Formula  System  Method  Remark  Result
SiH(NMe2)3 adsorbed on Si(110), with one H on each top Si atom  coverage 0.80 per nm², intact  RPBE-D3//r2SCAN+rVV10  not checked against measurements  adsorption energy (negative if bound) -0.51 eV
H at the Cu(111)/3C-SiC(111) coincidence interface with Si-terminated SiC  minimum-energy site, areal solute density 1/0.72 nm⁻², commensurate 13:9 surface cells, θ = 13.9°, ε(SiC) = -1.4%, -1.4%  r2SCAN  an idealized interface, with no sites tried inside the SiC  shortest H-Cu distance from the solute 1.64 Å; shortest H-Si distance from the solute 2.14 Å; Bader charge of the H solute -0.28 e; Voronoi volume of the H solute 8.1 Å³